Calculated properties

## Zr2TiSe3Te3 [P3m1, No. 156]
MS-PBEl results
density of states N(E) averaged over approximately E_F ± 0.2 eV: 0.263 states/eV per atom

## Sr2RuPt3Si4 [P-4m2, No. 115]
WC results
density of states N(E) averaged over approximately E_F ± 0.2 eV: 0.394 states/eV per atom

## In3BAs4 [R-3m, No. 166], under 6 GPa
DFT (PBEsol) results
density of states N(E) averaged over approximately E_F ± 0.2 eV: 0.417 states/eV per atom

## Mo2Se [P-3m1, No. 164]
DFT-LDA results
density of states N(E) averaged over approximately E_F ± 0.2 eV: 0.827 states/eV per atom

## Fe3Ir [P4/mmm, No. 123], (001) in-plane biaxial strain of +3.6%, no out-of-plane cell relaxation
DFT-LDA results
density of states N(E) averaged over approximately E_F ± 0.2 eV: 0.808 states/eV per atom
degree of spin polarisation around E_F: -14.25 %
largest atomic spin magnetic moment: 2.676 μ_B

## CdSe [Fm-3m], +3.6% shear strain between [110] and [001]
AM05 results
density of states N(E) averaged over approximately E_F ± 0.2 eV: 0.307 states/eV per atom
Fermi velocity averaged over the Fermi surface: 4.015 10⁵ m/s

## TiZrVTe6 [Cm, No. 8], (001) in-plane biaxial strain of +1.6%, no out-of-plane cell relaxation
rVV10 results
density of states N(E) averaged over approximately E_F ± 0.2 eV: 0.655 states/eV per atom
degree of spin polarisation around E_F: 62.00 %
largest atomic spin magnetic moment: 1.619 μ_B
strain energy: 3.626 meV per atom
average in-plane stress (σ_xx + σ_yy)/2 (tensile > 0): 1.131 GPa

## Ti2ZnN [Cmcm, No. 63]
DFT (PBEsol) results
density of states N(E) averaged over approximately E_F ± 0.2 eV: 0.585 states/eV per atom

## Al4N2AsSb [Pmm2, No. 25], ε_biax = +2% in the (100) plane
DFT (PBEsol) results
density of states N(E) averaged over approximately E_F ± 0.2 eV: 0.233 states/eV per atom

## SrPtCuGa2 [P4/nmm, No. 129]
OFR2 results
remark: doubtful
density of states N(E) averaged over approximately E_F ± 0.2 eV: 0.484 states/eV per atom

## V2WRu3Si3 [Amm2]
OFR2 results
remark: doubtful: the average over energy may be far from the value at the Fermi level itself, and can even change the other way
density of states N(E) averaged over approximately E_F ± 0.2 eV: 0.932 states/eV per atom

## HfPd2In [P4/mmm, No. 123], ε_biax = +1.6% in the (001) plane
HSE06 hybrid DFT results
density of states N(E) averaged over approximately E_F ± 0.2 eV: 0.374 states/eV per atom
Fermi velocity averaged over the Fermi surface: 5.051 10⁵ m/s
strain energy: 5.903 meV per atom
average in-plane stress (σ_xx + σ_yy)/2 (tensile > 0): 3.144 GPa